{"compound": "Cu₅Rh", "system": "(010) thin film, approximately 7 Å thick, with Ag on the outermost Cu sites", "method": "PBEsol", "work function φ [eV]": 4.7}
{"compound": "Fe₃Cr₅(010)", "space_group": "Cmmm", "system": "thickness t = 5.9 Å", "method": "PBEsol", "remark": "doubtful", "work function φ [eV]": 5.0}
{"compound": "Ag₃Ca₃AsSb₂(101̄0)", "space_group": "P6̄2m", "system": "thickness t = 19.0 Å", "method": "LDA", "work function φ [eV]": 3.3}
{"compound": "RhFe₄Zr₅(101)", "space_group": "P4/mmm", "system": "thickness t = 12.4 Å", "method": "r²SCAN", "remark": "doubtful", "work function φ [eV]": 3.9}
{"compound": "Zr₅Sc₄(110)", "space_group": "I4/mmm", "system": "thickness t = 6.7 Å", "method": "r²SCAN+D3(BJ)-ATM", "work function φ [eV]": 3.3}
{"compound": "Ga₂In₄Sr₃(010)", "space_group": "C2/m", "system": "thickness t = 4.9 Å", "method": "r²SCAN", "work function φ [eV]": 3.3}
{"compound": "ZnFe(101)", "space_group": "P4/mmm", "system": "thickness t = 10.5 Å", "method": "r²SCAN", "work function φ [eV]": 4.7}
{"compound": "CuRu₄Nb₃(100)", "space_group": "I4/mmm", "system": "thickness t = 11.0 Å", "method": "PBEsol", "work function φ [eV]": 4.6}
{"compound": "Zn₂NbMg(110)", "space_group": "P4/mmm", "system": "thickness t = 4.1 Å", "method": "PBEsol", "work function φ [eV]": 3.6}
{"compound": "NiTiSc(001)", "space_group": "Pnma", "system": "thickness t = 14.7 Å", "method": "r²SCAN+rVV10", "work function φ [eV]": 3.0}
{"compound": "BiSrAs(001)", "space_group": "Cmcm", "system": "thickness t = 6.5 Å", "method": "SG4", "work function φ [eV]": 3.6}
{"compound": "Sn₄CuNiCa₂(010)", "space_group": "Amm2", "system": "thickness t = 4.4 Å", "method": "PBEsol", "work function φ [eV]": 3.6}